DFT results

formula, method, electron barrier from the first layer into the second [eV], hole barrier from the first layer into the second [eV], calculated first layer's gap [eV], calculated second layer's gap [eV]
"Si₀.₆₂₅Ge₀.₃₇₅/Si heterostructure, coherently strained to (001)-oriented Si", HSE06+SOC, -0.125, 0.392, 0.856, 1.123